Simulation summary

formula	space group	case	theory	remark	result
amorphous In2O3	-	In atom (bonded to 6 O; 3.84 Å from the defect) at interstitial H (charge -1; as H on metal; nearest metals In at 1.9 Å, In at 1.9 Å, In at 2.6 Å, In at 2.6 Å and In at 3.8 Å)	r2SCAN	such values missed their lab check, which had only other elements; a learned potential made the glass; usually not the lowest form at this charge	quadrupole coupling C_Q of ¹¹⁵In 332 MHz; field-gradient asymmetry η 0.25
amorphous In-Ga-Zn-O (In:Ga:Zn = 2:3:1)	-	Ga atom (bonded to 4 O at 1.83 to 1.85 Å), defect-free, melt-quenched sample 1	HSE06 on r2SCAN geometries	such values missed their lab check; a learned potential made the glass	quadrupole coupling C_Q of ⁷¹Ga 13.6 MHz
the fourth transition state in the aqueous cleavage of the Ge-N bond of Ge(OH)3-NHGeH3 (a cluster model of germanium oxynitride) by F⁻	-	3 further explicit waters, etchant at 1 mol/L, associative path; at this point: Ge-N breaks	B3LYP-D4/C-PCM	-	Ge-N distance (bond to the leaving group) 2.904 Å; magnitude of the imaginary frequency 85 cm-1
BCl3 adsorbate on a dried a-SiO2 slab with strained, exposed Si and 1.4 free OH groups/nm²	-	undissociated, 0.69 molecules/nm²	r2SCAN+rVV10	one small patch, and a learned potential made the glass; the surface is metastable, as it has a lower form; at best metastable, as a reacted form is lower in r2SCAN+rVV10	deformation energy of the surface 0.24 eV; deformation energy of the adsorbate 0.92 eV; interaction energy of the deformed adsorbate and surface -1.71 eV; nonlocal dispersion term of the adsorption energy -0.32 eV; zero-point energy change on adsorption 0.02 eV; highest harmonic wavenumber of the adsorbate 800 cm-1
amorphous In-Ga oxide (In:Ga = 3:1)	-	hydroxyl's H at interstitial H (charge -1; with two electrons trapped on metals)	HSE06 on r2SCAN geometries	such values missed their lab check, which had only other elements; a learned potential made the glass; most sites may ionize in a larger cell; some sites aren't minima in HSE06; some sites include a lasting rearrangement of the glass; most sites are probably less stable than at charge +1	size of the quadrupole coupling C_Q of ²H (mean over 15 sites) 0.243 MHz; size of the quadrupole coupling C_Q of ²H (lowest of 15 sites) 0.096 MHz; size of the quadrupole coupling C_Q of ²H (highest of 15 sites) 0.302 MHz; scatter (1σ) of the size of the quadrupole coupling C_Q of ²H (over 15 sites) 0.057 MHz; size of the quadrupole coupling C_Q of ²H (mean over the 6 sites where its O is bonded to 2 In) 0.266 MHz; size of the quadrupole coupling C_Q of ²H (mean over the 5 sites where its O is bonded to 3 In) 0.197 MHz
dissociation of adsorbed CH3CH2OH into adsorbed CH2CH2OH and H on Ru(0001) with 1.3 preadsorbed ethylbenzene molecules per nm²	-	1.59 nm² cell, PhEt: ethylbenzene	r2SCAN+rVV10//rev-vdW-DF2	not checked against measurements	reaction energy (each species adsorbed separately) -0.20 eV
Cl-covered Al(100) at a coverage of 18.9 Cl atoms/nm², starting from the clean surface	-	reaction HCl(g) → Cl(surface) + 1/2 H2(g), 1.27 nm² supercell	r2SCAN+rVV10	this method missed its lab check; a rebuilt layer, which a real surface needn't reach	mean reaction energy (from zero up to this coverage) -1.31 eV
beta-silicon nitride	P6_3/m	(B_Si + C_N) complex, charge +1, spin 1/2, on the N site with 3 Si at a mean 1.73 Å, about C1 symmetry, nucleus: Si with 3 N at 1.72 to 1.73 Å and 1 C at 1.88 Å, 1.88 Å from the atom with the most spin	HSE06	the isotropic part lacks core polarization	isotropic ²⁹Si hyperfine coupling a 36.2 MHz; axial ²⁹Si hyperfine coupling b (A∥ = a + 2b) -2.33 MHz